Tb(HSeO3)(SeO3)·2H2O in No. 19
functional: r2SCAN+rVV10
formation energy: -1.51 eV/atom

HTeSe2 in No. 12
functional: r2SCAN+rVV10
formation energy: 0.04 eV/atom

Sr2Ir3PdSn4 in P-4m2
functional: r²SCAN
formation energy: -0.57 eV/atom

orthorhombic AgNO3
functional: r²SCAN
formation energy: -0.30 eV/atom
measured: formation enthalpy -124.4 kJ/mol (298 K)

TiIrSn in No. 8
functional: r²SCAN
formation energy: -0.73 eV/atom

CsIrS2 in No. 166
functional: r²SCAN
formation energy: -0.81 eV/atom

FrLiBeF4 in No. 14
functional: r²SCAN
formation energy: -3.32 eV/atom

V2CrRh5 in No. 55
functional: r²SCAN
formation energy: -0.35 eV/atom

CaSn3Te4 in No. 139
functional: r2SCAN+rVV10
formation energy: -0.68 eV/atom

Cu2MgRh4S8 in No. 166
functional: r²SCAN
formation energy: -0.65 eV/atom

K3Pr2YS6 in No. 12
functional: r2SCAN+rVV10
formation energy: -2.15 eV/atom

HfVPd6 in P63/mmc
functional: r²SCAN
formation energy: -0.58 eV/atom

LiNi2Br6 in No. 12
functional: r2SCAN+U+rVV10
formation energy: -0.75 eV/atom

ZrRuSb in F-43m
functional: r²SCAN
formation energy: -0.66 eV/atom

ScCoPt2 in No. 123
functional: r²SCAN
formation energy: -0.85 eV/atom

Mg3Cu2Zn2P4 in No. 164
functional: r²SCAN
formation energy: -0.47 eV/atom

LiPuCl5 in No. 15
functional: r2SCAN+rVV10
formation energy: -2.07 eV/atom

LiLaGe2 in No. 62
functional: r²SCAN
formation energy: -0.78 eV/atom

CaGa2SnO6 in No. 148
functional: r²SCAN
formation energy: -2.25 eV/atom

CaAg2PdF6 in No. 12
functional: r²SCAN
formation energy: -2.10 eV/atom

Mg4Rh2Ag3 in No. 164
functional: r²SCAN
formation energy: -0.29 eV/atom

Gd3Pt2Si4 in No. 12
functional: r²SCAN
formation energy: -1.10 eV/atom

Pd8Cu2Sn in No. 12
functional: r²SCAN
formation energy: -0.23 eV/atom

Mg2Cu3Au4 in No. 12
functional: r²SCAN
formation energy: -0.28 eV/atom